Calculated properties

At the DFT-HSE06 level, K2Cu2CrTe4 [C2/m] shows a theoretical VBM–CBM gap of 0.00 eV. At the DFT-r2SCAN level, KLi<sub>6</sub>ZrO<sub>6</sub> [R-3m] shows a zz component of the K electric-field-gradient tensor in its principal axis system of -0.17 ×10²¹ V/m², a η of the EFG at K of 0.00, a magnitude of e²qQ/h at the K site of 0.241 MHz, a K NQR frequency ν<sub>NQR</sub> (highest line) of 0.121 MHz, a zz component of the Li electric-field-gradient tensor in its principal axis system of 0.22 ×10²¹ V/m² and a η of the EFG at Li of 0.26. At the r2SCAN+U level, Ba2Fe(BO3)2 [P-1] shows a theoretical VBM–CBM gap of 3.40 eV. At the DFT-r2SCAN level, Y3MgZn4 [R-3m] shows a C11 of 116 GPa, a C12 of 41.2 GPa, a C13 of 34.5 GPa, a C33 of 117 GPa, a C44 of 34.3 GPa and a C14 of -8.4 GPa. At the DFT-r2SCAN level, CuAs<sub>2</sub> [P2<sub>1</sub>/c] shows a VB1–VB2 splitting of 0.18 eV. According to DFT-r2SCAN, Hf<sub>2</sub>C [R-3m] has a spectral width of the hyperbolic regime of 0.00 eV and an average imaginary part of the interband relative permittivity (800–2500 nm) of 23. According to DFT-r2SCAN, Ni<sub>10</sub>GaB<sub>3</sub> [Fm-3m] has a n(Ni 3d) per atom summed over filled states of 8.8, a centroid of the occupied Ni 3d PDOS (E<sub>F</sub> = 0) of -2.02 eV, a n(Ga 4s) per atom summed over filled states of 1.3, a centroid of the occupied Ga 4s PDOS (E<sub>F</sub> = 0) of -7.36 eV, a n(Ga 4p) per atom summed over filled states of 2.6 and a centroid of the occupied Ga 4p PDOS (E<sub>F</sub> = 0) of -3.92 eV. At the r2SCAN+rVV10 level, Sn<sub>3</sub>SbAs<sub>2</sub> [Fmm2] shows an interband ε<sub>2</sub> at 0.5 eV of 40, an interband ε<sub>2</sub> at 0.75 eV of 12, an interband ε<sub>2</sub> at 1 eV of 8.9, an interband ε<sub>2</sub> at 1.25 eV of 14, an interband ε<sub>2</sub> at 1.5 eV of 24 and an interband ε<sub>2</sub> at 2 eV of 36.